wurtzite GaN (space group P63mc), S on N's site next to a vacancy of N, charge +1, spin 1/2, about C1 symmetry, nucleus: Ga with 4 N at 1.94 to 1.95 Å, 5.46 Å from the atom with the most spin | HSE06 | ⁶⁹Ga quadrupolar coupling constant C$_{Q}$ 2.94 MHz | η$_{EFG}$ 0.79 | net spin within the atom's Voronoi cell 0.006 electrons | s-orbital spin population in the atom's PAW sphere 0.002 electrons | PAW-sphere p spin population of the atom 0.003 electrons | atomic d spin population ρ$_{d}$ (PAW sphere) 0.001 electrons
β-Ga2O3 (space group C2/m), F on O's site next to Mg on Ga's site, charge +1, spin 1/2, on the O site with 3 Ga at a mean 1.91 Å and the Ga site with 6 O at a mean 2.00 Å, about C1 symmetry, nucleus: Ga with 6 O at 1.93 to 2.11 Å, 2.11 Å from the atom with the most spin | PBEsol on HSE06 geometries | ⁶⁹Ga quadrupolar coupling constant C$_{Q}$ 14.5 MHz | net spin within the atom's Voronoi cell -0.005 electrons